Simulation summary

* monoclinic ordered Ta0.5Nb0.5AsSb0.75P0.25 in Cm: DFT (PBEsol) energy of mixing ΔE_mix (reference states: TaNbAs2P2 and TaNbAs2Sb2, both in space group Cm) 27.67 meV per atom
* monoclinic ordered Ta0.5Nb0.5AsSb0.5P0.5 in Cm: DFT (PBEsol) energy of mixing ΔE_mix (reference states: TaNbAs2P2 and TaNbAs2Sb2, both in space group Cm) 29.87 meV per atom